Simulation summary

AlVO4 (I-4) by r2SCAN → elastic constant (C16) -3.0 GPa
Fe7Y3B2 (R-3m) by r2SCAN → elastic constant (C11) 212 GPa, elastic constant (C12) 57.0 GPa, elastic constant (C13) 72.3 GPa, elastic constant (C33) 241 GPa, elastic constant (C44) 73.7 GPa, elastic constant (C14) 3.4 GPa
La2CoTiO6 (P21/c) by r2SCAN+U → elastic constant (C44) 93.6 GPa, elastic constant (C55) 82.9 GPa, elastic constant (C66) 66.6 GPa, elastic constant (C15) -0.4 GPa, elastic constant (C25) 4.1 GPa, elastic constant (C35) -3.6 GPa
HfMnPt6 (P4/mmm) by r2SCAN → elastic constant (C11) 331 GPa, elastic constant (C12) 184 GPa, elastic constant (C13) 191 GPa, elastic constant (C33) 331 GPa, elastic constant (C44) 122 GPa, elastic constant (C66) 115 GPa
TiInF4 (C2/c) by r2SCAN+U → elastic constant (C11) 62.8 GPa, elastic constant (C12) 16.7 GPa, elastic constant (C13) 23.7 GPa, elastic constant (C22) 50.9 GPa, elastic constant (C23) 25.8 GPa, elastic constant (C33) 45.8 GPa
Bi2Se (P-3m1) by r2SCAN+rVV10 (remark: elastically unstable) → elastic constant (C11) 46.3 GPa, elastic constant (C12) 34.7 GPa, elastic constant (C13) 35.2 GPa, elastic constant (C33) 59.3 GPa, elastic constant (C44) 0.2 GPa, elastic constant (C14) -5.0 GPa
In2S3 (Cc) by r2SCAN+rVV10 → elastic constant (C44) 13.5 GPa, elastic constant (C55) 15.0 GPa, elastic constant (C66) 15.5 GPa, elastic constant (C15) 6.7 GPa, elastic constant (C25) -7.4 GPa, elastic constant (C35) -1.8 GPa
Tb2CuS2O12H4 (P2_1/c) by r2SCAN → elastic constant (C46) -8.3 GPa
ZrAgAu2 (Pmmn) by r2SCAN → elastic constant (C11) 234 GPa, elastic constant (C12) 106 GPa, elastic constant (C13) 96.8 GPa, elastic constant (C22) 174 GPa, elastic constant (C23) 135 GPa, elastic constant (C33) 236 GPa
Y2PdSi2 (C2/m) by r2SCAN → elastic constant (C11) 174 GPa, elastic constant (C12) 82.0 GPa, elastic constant (C13) 66.0 GPa, elastic constant (C22) 187 GPa, elastic constant (C23) 56.6 GPa, elastic constant (C33) 181 GPa
C14H16N2S (P-1) by r2SCAN+rVV10 → elastic constant (C44) 9.5 GPa, elastic constant (C55) 9.1 GPa, elastic constant (C66) 6.3 GPa, elastic constant (C14) -1.1 GPa, elastic constant (C15) -1.0 GPa, elastic constant (C16) -0.7 GPa
Zn2Ni4Y3 (C2/m) by r2SCAN → elastic constant (C46) 11.5 GPa
Hg6Si2O7 (C2/m) by r2SCAN → elastic constant (C11) 325 GPa, elastic constant (C12) 57.1 GPa, elastic constant (C13) 82.9 GPa, elastic constant (C22) 53.1 GPa, elastic constant (C23) 45.6 GPa, elastic constant (C33) 68.1 GPa
AlGa2ZnY (I-4m2) by r2SCAN → elastic constant (C11) 146 GPa, elastic constant (C12) 48.3 GPa, elastic constant (C13) 59.3 GPa, elastic constant (C33) 145 GPa, elastic constant (C44) 30.1 GPa, elastic constant (C66) 48.0 GPa
ScI3 (R-3) by r2SCAN+rVV10 → elastic constant (C11) 36.7 GPa, elastic constant (C12) 9.7 GPa, elastic constant (C13) 4.6 GPa, elastic constant (C33) 23.4 GPa, elastic constant (C44) 6.3 GPa, elastic constant (C14) 0.1 GPa
Pt3NiGe4 (Pm) by r2SCAN → elastic constant (C44) 68.1 GPa, elastic constant (C55) 92.7 GPa, elastic constant (C66) 70.1 GPa, elastic constant (C15) 0.5 GPa, elastic constant (C25) -5.6 GPa, elastic constant (C35) -1.0 GPa
HfWCr (Imma) by r2SCAN → elastic constant (C11) 268 GPa, elastic constant (C12) 117 GPa, elastic constant (C13) 102 GPa, elastic constant (C22) 354 GPa, elastic constant (C23) 136 GPa, elastic constant (C33) 246 GPa
Hf4GeSb7 (Pm) by r2SCAN → elastic constant (C46) -3.3 GPa
Ga4Ca5 (C2/m) by r2SCAN → elastic constant (C11) 51.6 GPa, elastic constant (C12) 29.1 GPa, elastic constant (C13) 23.4 GPa, elastic constant (C22) 68.3 GPa, elastic constant (C23) 22.9 GPa, elastic constant (C33) 65.8 GPa
K2RuN3O5Cl3 (P2_1/m) by r2SCAN → elastic constant (C46) -4.9 GPa
FeBON (Pmc2_1) by r2SCAN → elastic constant (C44) 133 GPa, elastic constant (C55) 110 GPa, elastic constant (C66) 111 GPa
ZrPt8 (I4/mmm) by r2SCAN → elastic constant (C11) 377 GPa, elastic constant (C12) 171 GPa, elastic constant (C13) 215 GPa, elastic constant (C33) 335 GPa, elastic constant (C44) 107 GPa, elastic constant (C66) 62.7 GPa
PtLa4S7 (C2/m) by r2SCAN → elastic constant (C44) 40.4 GPa, elastic constant (C55) 21.9 GPa, elastic constant (C66) 21.1 GPa, elastic constant (C15) 20.8 GPa, elastic constant (C25) -5.4 GPa, elastic constant (C35) -6.1 GPa
Zn3Zr2Hf (P4/mmm) by r2SCAN → elastic constant (C11) 156 GPa, elastic constant (C12) 99.3 GPa, elastic constant (C13) 99.8 GPa, elastic constant (C33) 156 GPa, elastic constant (C44) 82.5 GPa, elastic constant (C66) 82.2 GPa